Relaxed structures from a DFT study of the Ga vacancy at the perfect screw dislocation in GaAs (F-43m)

They can include metastable forms and reference structures, such as a clean host or a free molecule. Learned potentials proposed many of the starting structures, and made any amorphous part.

The defect in the dipole's cell (As288Ga287, charge +3), relaxed in r2SCAN:
575
Lattice="21.2493 -19.6576 2.0034 20.655 19.6576 -2.0062 0 0 16.0337" pbc="T T T"
Ga 30.112 10.24 -0.982
As 27.783 9.461 -0.771
Ga 13.836 6.888 -0.676
As 13.838 9.348 -0.742
As 25.457 6.202 -0.58
Ga 16.151 10.183 -0.592
Ga 23.123 10.262 -0.575
Ga 25.431 13.549 -0.6
As 18.512 6.128 -0.51
Ga 20.819 6.97 -0.498
As 20.809 9.424 -0.534
As 16.144 12.642 -0.545
As 23.112 12.717 -0.507
Ga 18.455 13.482 -0.461
Ga 18.541 3.675 -0.367
As 18.417 15.936 -0.297
Ga 20.721 16.787 -0.277
As 38.431 -0.457 0.048
As 20.617 19.233 0.013
Ga 40.719 0.402 0.052
Ga 5.772 0.474 0.123
As 25.668 -3.678 0.389
Ga 14.131 -2.952 0.382
As 5.683 2.915 0.392
Ga 36.013 3.63 0.427
Ga 27.973 -2.872 0.484
As 33.693 2.748 0.575
Ga 8.001 3.682 0.626
As 11.86 -3.88 0.693
As 8.008 6.15 0.74
As 30.403 -6.979 0.849
Ga 11.818 -6.294 0.77
Ga 31.297 6.967 0.884
As 10.335 9.388 0.989
As 31.297 9.417 0.971
As 9.465 -6.967 1.114
Ga 10.328 6.922 1.068
Ga 32.708 -6.185 1.208
Ga 28.914 3.822 1.229
As 28.954 6.241 1.188
Ga 12.66 10.166 1.22
As 32.699 -3.701 1.311
As 12.73 2.782 1.331
Ga 26.616 10.281 1.279
As 15.018 6.094 1.373
Ga 24.294 7.009 1.443
As 17.322 9.383 1.426
As 24.297 9.459 1.415
As 26.62 12.739 1.358
Ga 14.974 13.461 1.448
Ga 7.038 -2.772 1.53
As 26.635 2.939 1.54
Ga 15.032 3.634 1.518
As 21.989 6.164 1.519
Ga 17.331 6.926 1.472
Ga 19.635 10.221 1.474
As 19.62 12.676 1.532
Ga 21.932 13.515 1.525
As 4.736 -3.648 1.587
Ga 35.022 -2.924 1.609
As 10.717 -0.568 1.661
As 19.713 2.856 1.68
Ga 22.006 3.713 1.66
As 21.889 15.966 1.692
Ga 26.545 0.502 1.837
Ga 12.954 0.368 1.919
As 34.855 -0.488 1.998
As 17.517 -0.448 2.033
As 24.323 -0.398 1.976
Ga 2.254 0.431 2.029
Ga 19.806 0.412 1.988
As 6.949 -0.339 2.102
Ga 37.19 0.374 2.056
As 20.007 -16.805 2.3
Ga 22.313 -15.956 2.314
As 22.191 -3.692 2.293
Ga 17.577 -2.9 2.281
Ga 24.482 -2.84 2.324
As 22.285 -13.503 2.448
As 19.925 -6.986 2.445
As 15.277 -3.748 2.405
As 37.169 2.818 2.389
Ga 4.531 3.721 2.414
Ga 17.64 -12.733 2.491
Ga 24.597 -12.673 2.523
As 17.626 -10.279 2.542
Ga 19.941 -9.442 2.495
Ga 15.287 -6.2 2.539
Ga 22.233 -6.147 2.451
As 15.319 -13.572 2.585
As 24.591 -10.213 2.552
As 26.901 -6.924 2.608
As 29.245 -3.665 2.58
Ga 10.616 -2.912 2.612
Ga 26.902 -9.384 2.685
As 9.175 3.005 2.727
Ga 32.539 3.632 2.692
Ga 12.975 -9.469 2.754
As 12.975 -7.023 2.771
Ga 29.226 -6.142 2.784
As 29.988 0.561 2.792
As 32.471 6.094 2.813
Ga 30.118 10.259 3.026
Ga 9.072 0.599 3.071
As 11.523 6.101 3.138
As 33.916 -7.029 3.209
Ga 8.292 -6.096 3.183
As 30.141 2.978 3.171
Ga 11.524 3.632 3.232
Ga 27.782 7.016 3.244
Ga 31.493 -2.835 3.275
Ga 13.839 6.914 3.336
As 13.831 9.38 3.269
As 27.793 9.464 3.251
As 8.317 -3.629 3.362
As 25.473 6.195 3.438
Ga 16.15 10.193 3.414
Ga 23.118 10.259 3.437
Ga 25.429 13.542 3.408
As 18.503 6.119 3.501
Ga 20.81 6.966 3.514
As 20.806 9.419 3.477
As 16.139 12.653 3.458
As 23.111 12.711 3.501
Ga 18.452 13.489 3.545
As 36.186 -3.736 3.612
As 16.22 2.814 3.584
Ga 18.527 3.665 3.647
Ga 25.479 3.748 3.557
Ga 38.492 -2.896 3.726
Ga 3.539 -2.841 3.655
As 23.192 2.895 3.682
As 18.408 15.944 3.705
Ga 20.715 16.791 3.731
As 27.866 -0.306 3.798
As 38.352 -0.452 4.035
As 3.373 -0.403 4.005
As 21.005 -0.414 4.016
Ga 16.274 0.376 3.974
Ga 23.288 0.455 3.994
As 20.607 19.238 4.017
As 13.947 -0.48 4.072
Ga 33.7 0.343 4.095
Ga 5.645 0.432 4.084
Ga 40.678 0.399 4.051
As 23.473 -16.777 4.298
Ga 18.832 -15.992 4.332
As 18.75 -3.72 4.298
Ga 21.047 -2.864 4.274
Ga 18.77 -6.175 4.444
As 25.694 -3.623 4.392
Ga 14.085 -2.923 4.391
Ga 28.004 -2.794 4.412
As 31.427 -0.579 4.378
As 5.707 2.9 4.401
Ga 35.988 3.638 4.444
As 18.806 -13.537 4.474
As 25.76 -13.481 4.534
Ga 21.122 -12.695 4.46
As 21.112 -10.237 4.501
Ga 23.427 -9.4 4.539
As 16.461 -7.018 4.529
As 23.42 -6.935 4.48
Ga 14.155 -12.76 4.633
Ga 16.465 -9.472 4.563
Ga 25.735 -6.101 4.565
As 33.675 2.784 4.625
Ga 28.075 -12.668 4.705
As 14.149 -10.31 4.706
As 28.076 -10.21 4.711
As 11.75 -3.658 4.679
Ga 7.997 3.823 4.686
Ga 11.766 -6.14 4.77
As 7.988 6.248 4.762
Ga 30.402 -9.442 4.941
As 30.407 -6.974 4.852
Ga 31.305 6.963 4.882
As 10.337 9.409 4.996
As 31.298 9.414 4.968
As 9.456 -6.941 5.13
Ga 10.334 6.944 5.072
Ga 32.741 -6.268 5.186
As 32.77 -3.797 5.224
As 28.993 6.158 5.184
Ga 12.657 10.192 5.244
Ga 28.96 3.707 5.288
Ga 26.611 10.277 5.29
As 12.721 2.732 5.369
As 15.011 6.076 5.377
Ga 24.293 7.005 5.448
As 17.32 9.382 5.43
As 24.294 9.454 5.424
As 26.606 12.729 5.373
Ga 7.059 -2.814 5.504
Ga 15.026 3.61 5.534
As 21.987 6.164 5.526
Ga 17.323 6.922 5.48
Ga 19.634 10.223 5.48
As 19.625 12.679 5.535
Ga 14.976 13.458 5.459
Ga 21.939 13.521 5.53
As 4.745 -3.663 5.59
Ga 35.042 -2.912 5.639
As 26.669 2.924 5.572
Ga 9.037 0.547 5.678
As 19.715 2.857 5.681
Ga 22.009 3.715 5.66
As 21.903 15.975 5.691
As 17.522 -0.453 5.976
As 6.827 -0.395 6.033
As 24.571 -0.364 6.003
Ga 19.805 0.41 5.955
Ga 26.91 0.51 5.966
As 34.847 -0.485 6.073
Ga 12.854 0.327 6.134
Ga 2.258 0.433 6.062
Ga 37.181 0.37 6.097
As 19.991 -16.809 6.306
Ga 22.303 -15.965 6.318
As 22.237 -3.668 6.309
Ga 17.572 -2.901 6.273
As 15.273 -3.754 6.385
Ga 24.538 -2.807 6.359
As 37.163 2.816 6.395
Ga 4.528 3.72 6.394
As 22.285 -13.508 6.455
Ga 17.639 -12.727 6.5
Ga 24.599 -12.67 6.531
Ga 19.948 -9.431 6.505
As 19.943 -6.972 6.458
Ga 15.288 -6.206 6.532
Ga 22.255 -6.129 6.463
As 15.32 -13.564 6.603
As 17.632 -10.271 6.555
As 24.592 -10.21 6.559
As 26.901 -6.93 6.613
As 29.187 -3.658 6.604
Ga 12.974 -9.469 6.724
Ga 26.911 -9.401 6.688
As 12.969 -7.019 6.716
As 9.17 2.862 6.658
Ga 32.487 3.722 6.719
Ga 29.225 -6.157 6.796
Ga 10.612 -3.016 6.827
As 32.493 6.158 6.827
Ga 30.114 10.235 7.033
As 10.698 -0.592 7.086
As 11.507 6.098 7.139
Ga 8.271 -6.108 7.206
Ga 31.518 -3.292 7.189
As 30.23 2.806 7.154
Ga 11.479 3.633 7.206
Ga 27.794 6.988 7.224
As 27.793 9.438 7.246
As 33.902 -6.994 7.252
Ga 13.834 6.893 7.335
As 13.837 9.354 7.263
As 8.273 -3.653 7.404
As 25.476 6.19 7.436
Ga 16.151 10.184 7.42
Ga 23.121 10.266 7.444
Ga 25.431 13.553 7.421
Ga 30.775 0.366 7.499
As 18.509 6.131 7.507
Ga 20.815 6.974 7.521
As 20.808 9.427 7.485
As 16.146 12.643 7.461
As 23.112 12.72 7.512
Ga 18.458 13.482 7.549
As 36.192 -3.743 7.629
As 16.243 2.82 7.597
Ga 18.537 3.68 7.648
Ga 25.473 3.746 7.561
Ga 38.498 -2.899 7.739
Ga 3.556 -2.83 7.655
As 23.186 2.89 7.678
As 18.426 15.936 7.706
Ga 20.73 16.787 7.731
Ga 23.298 0.445 7.941
As 38.377 -0.454 8.039
As 3.471 -0.388 8.013
As 20.991 -0.408 7.991
As 28.261 -0.333 7.98
Ga 16.435 0.385 7.969
As 20.63 19.235 7.993
As 14.194 -0.503 8.057
Ga 33.47 0.368 8.062
Ga 40.684 0.404 8.052
Ga 5.78 0.475 8.135
As 23.467 -16.773 8.306
Ga 18.826 -15.993 8.342
As 18.742 -3.708 8.299
Ga 21.043 -2.857 8.269
Ga 18.767 -6.164 8.449
As 25.743 -3.632 8.411
Ga 14.128 -2.952 8.398
As 5.685 2.915 8.406
Ga 35.997 3.636 8.449
As 18.805 -13.538 8.481
As 25.763 -13.479 8.544
Ga 21.121 -12.697 8.465
As 21.116 -10.238 8.507
Ga 23.43 -9.399 8.549
As 16.455 -7 8.536
As 23.431 -6.936 8.489
Ga 28.048 -2.762 8.525
Ga 14.164 -12.712 8.642
Ga 16.465 -9.453 8.571
Ga 25.747 -6.102 8.582
As 33.659 2.809 8.614
Ga 8.003 3.683 8.642
Ga 28.072 -12.646 8.748
As 14.142 -10.26 8.713
As 28.076 -10.19 8.738
As 11.858 -3.881 8.71
Ga 11.817 -6.295 8.785
As 8.008 6.152 8.755
As 30.403 -6.956 8.873
Ga 31.307 6.963 8.896
Ga 30.409 -9.434 8.956
As 10.335 9.39 9.005
As 31.298 9.413 8.987
As 9.465 -6.971 9.131
Ga 10.329 6.925 9.083
Ga 32.71 -6.161 9.215
Ga 28.965 3.697 9.173
As 28.991 6.151 9.173
Ga 12.661 10.168 9.223
As 32.688 -3.623 9.342
As 12.727 2.782 9.345
Ga 26.621 10.271 9.289
As 15.014 6.097 9.385
Ga 24.298 7.005 9.447
As 17.319 9.386 9.441
As 24.298 9.457 9.428
As 26.62 12.731 9.374
Ga 7.038 -2.772 9.547
Ga 15.028 3.637 9.531
As 21.99 6.163 9.529
Ga 17.327 6.929 9.487
Ga 19.631 10.224 9.49
As 19.618 12.679 9.547
Ga 14.98 13.459 9.452
Ga 21.93 13.519 9.541
As 4.736 -3.646 9.606
Ga 35.037 -2.881 9.627
As 26.672 2.914 9.551
As 10.713 -0.569 9.679
As 19.713 2.857 9.687
Ga 22.007 3.711 9.659
As 21.889 15.97 9.706
Ga 26.795 0.48 9.833
Ga 12.949 0.368 9.934
As 17.521 -0.446 10.034
As 24.494 -0.389 9.966
As 34.814 -0.439 9.982
Ga 2.264 0.433 10.027
Ga 19.814 0.412 9.973
As 6.949 -0.339 10.118
Ga 37.183 0.395 10.054
As 19.995 -16.805 10.313
Ga 22.306 -15.957 10.328
As 22.221 -3.68 10.305
Ga 17.578 -2.897 10.289
Ga 24.521 -2.833 10.342
As 15.278 -3.746 10.418
As 37.167 2.832 10.407
Ga 4.531 3.721 10.427
As 22.282 -13.503 10.463
Ga 17.639 -12.731 10.508
Ga 24.596 -12.671 10.537
Ga 19.945 -9.437 10.51
As 19.936 -6.979 10.459
Ga 22.246 -6.139 10.465
As 15.316 -13.564 10.605
As 17.63 -10.275 10.557
As 24.593 -10.209 10.568
As 26.91 -6.914 10.634
Ga 15.289 -6.199 10.553
Ga 10.613 -2.915 10.629
Ga 26.906 -9.377 10.704
As 29.248 -3.638 10.662
As 9.175 3.004 10.744
Ga 32.538 3.671 10.731
Ga 12.976 -9.469 10.769
As 12.976 -7.023 10.786
Ga 29.237 -6.127 10.824
As 32.483 6.122 10.842
Ga 30.118 10.25 11.041
Ga 9.07 0.599 11.09
As 33.918 -7.026 11.216
Ga 8.291 -6.101 11.2
As 30.161 3.003 11.196
Ga 11.524 3.632 11.247
As 11.523 6.101 11.154
Ga 27.796 6.977 11.222
Ga 13.838 6.916 11.349
As 13.828 9.382 11.28
As 27.798 9.436 11.252
As 8.315 -3.632 11.38
Ga 31.512 -2.949 11.425
As 25.476 6.187 11.437
Ga 16.148 10.194 11.428
Ga 23.116 10.259 11.448
Ga 25.426 13.542 11.421
As 18.501 6.12 11.514
Ga 20.809 6.966 11.524
As 20.804 9.419 11.491
As 16.137 12.654 11.471
As 23.108 12.712 11.516
As 36.21 -3.739 11.604
As 16.218 2.816 11.595
Ga 25.473 3.742 11.553
Ga 18.451 13.49 11.561
Ga 38.519 -2.895 11.731
Ga 3.539 -2.838 11.671
As 23.185 2.89 11.678
Ga 18.524 3.665 11.654
As 18.414 15.945 11.721
Ga 20.72 16.793 11.747
Ga 23.281 0.446 11.929
Ga 29.859 0.753 11.887
As 3.37 -0.4 12.015
As 20.998 -0.419 11.988
As 27.787 -0.403 11.995
As 38.429 -0.445 11.988
Ga 16.273 0.377 11.977
Ga 40.734 0.405 12.033
As 20.615 19.24 12.03
As 13.947 -0.48 12.084
Ga 5.643 0.431 12.098
Ga 33.934 0.417 12.153
As 23.474 -16.776 12.308
Ga 18.834 -15.99 12.349
As 18.746 -3.72 12.306
Ga 21.043 -2.868 12.274
As 25.682 -3.657 12.424
Ga 14.083 -2.924 12.404
As 5.705 2.899 12.416
As 18.805 -13.536 12.491
As 25.759 -13.482 12.548
Ga 21.121 -12.698 12.477
As 21.108 -10.241 12.517
As 16.461 -7.014 12.542
As 23.408 -6.95 12.498
Ga 18.77 -6.175 12.455
Ga 27.993 -2.863 12.548
As 31.723 -0.598 12.54
Ga 36.02 3.663 12.476
Ga 16.469 -9.467 12.578
Ga 23.421 -9.41 12.556
Ga 25.719 -6.123 12.594
Ga 14.161 -12.744 12.654
Ga 28.074 -12.671 12.72
As 14.153 -10.299 12.724
As 28.074 -10.215 12.729
As 11.749 -3.661 12.695
As 33.704 2.823 12.651
Ga 7.995 3.821 12.702
Ga 11.764 -6.143 12.786
As 7.986 6.244 12.778
As 30.411 -6.988 12.881
Ga 31.302 6.958 12.906
Ga 30.4 -9.45 12.96
As 10.338 9.398 13.014
As 31.294 9.41 12.991
As 9.455 -6.947 13.147
Ga 10.332 6.937 13.089
Ga 32.758 -6.317 13.219
As 28.969 6.189 13.217
As 32.809 -3.89 13.311
Ga 28.904 3.753 13.299
Ga 12.661 10.172 13.268
Ga 26.611 10.27 13.29
As 12.722 2.733 13.386
As 15.01 6.078 13.393
As 17.317 9.383 13.447
As 24.293 9.452 13.432
As 26.606 12.724 13.381
Ga 7.056 -2.814 13.522
As 21.987 6.16 13.534
Ga 17.324 6.922 13.496
Ga 24.292 7.002 13.451
Ga 19.632 10.222 13.497
Ga 14.978 13.445 13.48
Ga 21.935 13.522 13.548
As 4.74 -3.662 13.607
Ga 35.083 -2.95 13.636
As 26.616 2.93 13.584
Ga 15.028 3.611 13.55
As 19.621 12.68 13.554
Ga 9.033 0.546 13.697
As 19.709 2.855 13.689
Ga 22.003 3.71 13.664
As 21.896 15.977 13.713
Ga 19.797 0.408 13.942
Ga 26.595 0.503 13.919
As 17.516 -0.456 13.978
As 35.147 -0.5 14.013
As 24.356 -0.4 14.012
As 6.82 -0.395 14.051
Ga 12.859 0.327 14.15
Ga 2.263 0.433 14.078
Ga 37.395 0.388 14.073
As 20.006 -16.806 14.317
Ga 22.312 -15.963 14.332
As 22.194 -3.69 14.322
Ga 17.567 -2.904 14.283
As 15.269 -3.756 14.399
Ga 24.486 -2.845 14.363
As 37.208 2.822 14.409
Ga 4.529 3.719 14.411
As 22.287 -13.509 14.47
Ga 17.647 -12.72 14.52
Ga 24.598 -12.676 14.548
Ga 19.943 -9.437 14.522
As 19.927 -6.982 14.474
Ga 15.285 -6.208 14.548
Ga 22.234 -6.147 14.478
As 15.329 -13.548 14.625
As 17.63 -10.269 14.572
As 24.585 -10.22 14.576
As 26.891 -6.953 14.634
As 29.221 -3.704 14.646
Ga 12.97 -9.47 14.743
Ga 26.903 -9.414 14.706
As 12.966 -7.02 14.733
As 9.168 2.861 14.676
Ga 29.21 -6.171 14.817
Ga 10.613 -3.016 14.843
Ga 32.487 3.668 14.758
As 32.47 6.12 14.852
As 31.719 -0.677 15.051
As 10.702 -0.592 15.102
Ga 8.27 -6.109 15.22
Ga 31.555 -3.114 15.223
Ga 11.479 3.631 15.224
As 11.507 6.095 15.158
Ga 27.766 7.02 15.247
As 33.911 -7.028 15.288
As 30.132 2.923 15.267
As 8.273 -3.654 15.419
As 16.246 2.819 15.615
Ga 25.442 3.764 15.587
As 36.207 -3.757 15.65
Ga 3.55 -2.83 15.675
As 23.159 2.896 15.697
Ga 38.509 -2.902 15.758
As 3.461 -0.388 16.039
As 20.91 -0.42 16.012
As 27.71 -0.439 15.964
Ga 33.866 0.338 15.957
Ga 16.445 0.384 15.986
Ga 23.178 0.452 15.965
Ga 29.855 0.599 15.966
As 14.201 -0.503 16.074
As 23.469 -16.774 16.323
As 18.721 -3.719 16.317
Ga 21.016 -2.869 16.287
Ga 18.855 -15.98 16.36
As 18.815 -13.531 16.499
Ga 21.127 -12.697 16.483
As 21.109 -10.243 16.525
As 23.403 -6.957 16.506
Ga 18.755 -6.174 16.467
As 25.762 -13.483 16.561
Ga 16.457 -9.464 16.589
Ga 23.421 -9.414 16.565
As 16.444 -7.01 16.554
Ga 25.713 -6.138 16.594
Ga 14.149 -12.729 16.665
As 14.131 -10.273 16.733
Ga 28.07 -12.652 16.766
As 28.073 -10.2 16.755
Ga 30.406 -9.446 16.972
